DFT results

Sb substituting for Si at the Σ9 (221)[1-10] symmetric tilt grain boundary in fluorite CoSi2, substituting on the most open Si site, one solute atom per 1.27 nm² | DFT-r2SCAN (remark: not checked against measurements) | E<sub>seg</sub> vs. substitutional solute in bulk CoSi<sub>2</sub> (E<sub>seg</sub> < 0: segregation favored): -0.63 eV